Simulation summary

With rev-vdW-DF2, we obtain for the band of the Si-O stretch of OH bonded to Si (one mode per cell) at the reacting site before the step O-H* + MoO2Cl2 → O-MoO2Cl* + HCl on Si(100)-(2×1), with one OH and one H on each dimer, and every OH on the same side of the row (1.2 nm² cell) a bond length averaged over the stretching bonds of 1.685 Å.

With r²SCAN+rVV10, we obtain for the band of the O-H stretch of weakly hydrogen-bonded OH bonded to Si (2 modes per cell) on amorphous SiO2 with 2.1 OSiMe3 and 2.1 OH per nm² (1.5 nm² cell) (remark: one small patch, and a learned potential made the glass) a bond length averaged over the stretching bonds of 0.966 Å, a bond-projected interatomic force constant in Cartesian coordinates of 47.7 eV/Å² and a length of the H···O hydrogen bond of 2.25 Å.